Simulation summary

Formula  Case  Functional  Remark  Result
amorphous In-Zn-O with In:Zn = 2:1  O atom (of a hydroxyl; neighbours Zn at 1.98 Å (which has 4 O), Zn at 2.15 Å (5 O), In at 2.30 Å (5 O); H at 0.968 Å; 0.97 Å from the defect) at interstitial H (charge -1; as a hydroxyl; nearest metals Zn at 2.3 Å, Zn at 2.5 Å, In at 2.7 Å, In at 2.9 Å and In at 2.9 Å)  LAK on r²SCAN geometries  such values missed their lab check; a learned potential made the glass; it may ionize in a larger cell; metals trap two of the electrons, and in HSE06 such forms are almost never as stable as charge +1; includes a lasting rearrangement of the glass  ¹⁷O quadrupolar coupling constant C_Q -6.79 MHz; asymmetry parameter of the nuclear quadrupole interaction 0.28
low-density a-InGaZnO4 (ρ = 4.75 g/cm³)  O atom (bonded to 2 In and 2 Zn; to 1 In and 2 Zn without the defect; 2.78 Å from the defect) at an O vacancy holding one H (charge -1; as H on metal; the missing O was bonded to 3 In; nearest metals In at 2.0 Å, In at 2.6 Å, In at 2.9 Å, Zn at 3.1 Å and In at 3.6 Å)  LAK on r²SCAN geometries  such values missed their lab check; a learned potential made the glass; metals trap two of the electrons, and in HSE06 such forms are almost never as stable as charge +1; the sign means little, as η is near 1  ¹⁷O quadrupolar coupling constant C_Q -1.55 MHz
amorphous mixed oxide of indium, gallium and zinc in the atomic proportions 1:2:1  O atom (bonded to 1 Ga and 3 Zn at 1.93 to 2.02 Å), defect-free quenched configuration #4  r2SCAN meta-GGA  such values missed their lab check; a learned potential made the glass  ¹⁷O quadrupolar coupling constant C_Q 1.45 MHz; asymmetry parameter of the nuclear quadrupole interaction 0.56
amorphous mixed oxide of indium, gallium and zinc in the atomic proportions 2:2:1  O atom (bonded to 1 In, 1 Ga and 1 Zn at 1.80 to 2.08 Å), defect-free quenched configuration #8  r²SCAN with semicore states  such values missed their lab check; a learned potential made the glass  ¹⁷O quadrupolar coupling constant C_Q 5.09 MHz
amorphous In-Ga-O with In:Ga = 1:1  O atom (bonded to 1 In and 3 Ga at 1.90 to 2.26 Å), defect-free quenched configuration #1  r²SCAN with semicore states  such values missed their lab check; a learned potential made the glass  ¹⁷O quadrupolar coupling constant C_Q -3.57 MHz
amorphous In-Ga-Zn oxide (In:Ga:Zn = 2:1:1)  O atom (bonded to 3 In; 3.10 Å from the defect) at interstitial H (charge -1; as H on metal; nearest metals Zn at 1.6 Å, In at 1.8 Å, In at 3.2 Å, In at 3.4 Å and Ga at 3.5 Å)  r2SCAN meta-GGA  such values missed their lab check; a learned potential made the glass; usually not the lowest form at this charge; includes a lasting rearrangement of the glass  ¹⁷O quadrupolar coupling constant C_Q 4.01 MHz; asymmetry parameter of the nuclear quadrupole interaction 0.54
amorphous mixed oxide of indium, gallium and zinc in the atomic proportions 1:1:4  O atom (bonded to 1 In, 1 Ga and 1 Zn; 2.84 Å from the defect) at an O vacancy holding one H (charge +1; as H on metal; the missing O was bonded to 2 Ga and 1 Zn; nearest metals Zn at 1.9 Å, Ga at 1.9 Å, Ga at 1.9 Å, Ga at 3.2 Å and Ga at 3.4 Å)  HSE06 on r²SCAN geometries  such values missed their lab check; a learned potential made the glass  ¹⁷O quadrupolar coupling constant C_Q 5.58 MHz
amorphous mixed oxide of indium, gallium and zinc in the atomic proportions 10:1:1  O atom (bonded to 2 In and 1 Zn; to 3 In and 1 Zn without the defect; 2.51 Å from the defect) at interstitial H (charge -1; as a hydroxyl; nearest metals In at 2.5 Å, In at 2.6 Å, In at 2.8 Å, In at 2.8 Å and Zn at 3.4 Å)  r2SCAN meta-GGA  such values missed their lab check; a learned potential made the glass; it may ionize in a larger cell; metals trap two of the electrons, and in HSE06 such forms are almost never as stable as charge +1  ¹⁷O quadrupolar coupling constant C_Q 3.00 MHz; asymmetry parameter of the nuclear quadrupole interaction 0.42
amorphous In-Ga-Zn oxide (In:Ga:Zn = 1:1:2)  O atom (bonded to 1 In, 1 Ga and 2 Zn; 3.13 Å from the defect) at interstitial H (charge -1; as a hydroxyl; nearest metals Zn at 2.4 Å, Zn at 2.4 Å, Zn at 2.5 Å, Ga at 2.8 Å and In at 3.0 Å)  LAK on r²SCAN geometries  such values missed their lab check; a learned potential made the glass; it may ionize in a larger cell; metals trap two of the electrons, and in HSE06 such forms are almost never as stable as charge +1  ¹⁷O quadrupolar coupling constant C_Q 3.19 MHz
amorphous In-Zn-O with In:Zn = 1:3  O atom (bonded to 1 In and 4 Zn at 1.98 to 2.45 Å), defect-free quenched configuration #2  LAK on r²SCAN geometries  such values missed their lab check; a learned potential made the glass  ¹⁷O quadrupolar coupling constant C_Q 3.26 MHz
amorphous Ga2O3 (a-Ga2O3)  O atom (bonded to 3 Ga; 3.61 Å from the defect) at an O vacancy holding one H (charge -1; as H on metal; the missing O was bonded to 3 Ga; nearest metals Ga at 1.3 Å, Ga at 1.8 Å, Ga at 2.5 Å, Ga at 3.0 Å and Ga at 3.1 Å)  HSE06 on r²SCAN geometries  such values missed their lab check; a learned potential made the glass; metals trap two of the electrons, and in HSE06 such forms are almost never as stable as charge +1  ¹⁷O quadrupolar coupling constant C_Q 6.33 MHz
amorphous In-Ga-Zn oxide (In:Ga:Zn = 5:1:3)  O atom (bonded to 2 In and 1 Zn; 2.58 Å from the defect) at interstitial H (charge -1; as H on metal; nearest metals In at 1.8 Å, Zn at 1.9 Å, In at 2.3 Å, Ga at 2.5 Å and Zn at 3.4 Å)  HSE06 on r²SCAN geometries  such values missed their lab check; a learned potential made the glass; usually not the lowest form at this charge  ¹⁷O quadrupolar coupling constant C_Q 5.41 MHz
amorphous In-Ga-O with In:Ga = 2:1  O atom (bonded to 2 In and 1 Ga; 3.59 Å from the defect) at interstitial H (charge -1; as H on metal; nearest metals In at 1.9 Å, In at 1.9 Å, Ga at 2.5 Å, Ga at 2.6 Å and In at 3.2 Å)  LAK on r²SCAN geometries  such values missed their lab check; a learned potential made the glass; usually not the lowest form at this charge; includes a lasting rearrangement of the glass  ¹⁷O quadrupolar coupling constant C_Q 4.06 MHz
amorphous mixed oxide of indium, gallium and zinc in the atomic proportions 4:2:3  O atom (bonded to 2 In and 1 Zn; 2.79 Å from the defect) at an O vacancy (charge +2; the missing O was bonded to 2 In and 2 Zn; nearest metals Zn at 2.3 Å, In at 2.5 Å, Zn at 2.6 Å, In at 3.1 Å and In at 3.3 Å)  LAK on r²SCAN geometries  such values missed their lab check; a learned potential made the glass  ¹⁷O quadrupolar coupling constant C_Q 5.83 MHz
amorphous mixed oxide of indium, gallium and zinc in the atomic proportions 3:1:1  O atom (bonded to 2 In and 2 Zn; 3.61 Å from the defect) at an O vacancy holding two H (charge +2; as one H on metal and a hydroxyl; the missing O was bonded to 1 In and 3 Zn; nearest metals In at 2.0 Å, Zn at 2.1 Å, Zn at 2.3 Å, Zn at 2.8 Å and Zn at 3.1 Å)  LAK on r²SCAN geometries  such values missed their lab check; a learned potential made the glass  ¹⁷O quadrupolar coupling constant C_Q -1.39 MHz
amorphous In-Ga-O with In:Ga = 1:5  O atom (bonded to 2 In and 1 Ga; 1.67 Å from the defect) at an O vacancy holding two H (charge +2; as one H on metal and a hydroxyl; the missing O was bonded to 1 In and 3 Ga; nearest metals Ga at 1.9 Å, Ga at 2.2 Å, Ga at 2.3 Å, In at 2.5 Å and Ga at 3.6 Å)  LAK on r²SCAN geometries  such values missed their lab check; a learned potential made the glass  ¹⁷O quadrupolar coupling constant C_Q 3.78 MHz
amorphous mixed oxide of indium, gallium and zinc in the atomic proportions 2:1:2  O atom (bonded to 1 Ga and 2 Zn; 3.64 Å from the defect) at interstitial H (charge +1; as a hydroxyl; nearest metals Ga at 2.4 Å, In at 2.4 Å, In at 2.7 Å, Zn at 2.8 Å and Zn at 3.0 Å)  LAK on r²SCAN geometries  such values missed their lab check; a learned potential made the glass  ¹⁷O quadrupolar coupling constant C_Q 4.74 MHz
amorphous In-Ga-Zn oxide (In:Ga:Zn = 1:3:6)  O atom (bonded to 1 Ga and 3 Zn; 3.69 Å from the defect) at an O vacancy holding one H (charge -1; as H on metal; the missing O was bonded to 2 Ga and 1 Zn; nearest metals Ga at 1.8 Å, Zn at 2.0 Å, Ga at 2.4 Å, Zn at 2.5 Å and Zn at 3.1 Å)  LAK on r²SCAN geometries  such values missed their lab check; a learned potential made the glass; it may ionize in a larger cell; metals trap two of the electrons, and in HSE06 such forms are almost never as stable as charge +1  ¹⁷O quadrupolar coupling constant C_Q 2.32 MHz
amorphous In-Ga-Zn oxide (In:Ga:Zn = 1:4:1)  O atom (bonded to 2 Ga and 1 Zn at 1.82 to 1.94 Å), defect-free, quenched sample 1  r²SCAN with semicore states  such values missed their lab check; a learned potential made the glass  ¹⁷O quadrupolar coupling constant C_Q 5.70 MHz